First-principles data

Formula	Symmetry	Case	Method	Remark	Result
SnS2	-	Sb-for-S substitution (SbS) in a sheet, 1 in 24	PBEsol	doubtful	electron work function 5.93 eV
Pt2Ru3Cr	No. 6	-	r2SCAN	-	density of states N(E) averaged over approximately EF ± 0.4 eV 0.909 states/eV per atom
NiMoTiHf	No. 99	neutral Ti monovacancy (VTi), 32-atom cell, from the pure elements	HSE06	doubtful: it includes the strain energy of another functional's geometry	ΔEf 3.38 eV
Cu2AgO4	No. 15	Cd-for-Cu substitution (CdCu), 1 in 8	HISS+SOC	-	density of states N(E) averaged over approximately EF ± 0.4 eV 0.222 states/eV per atom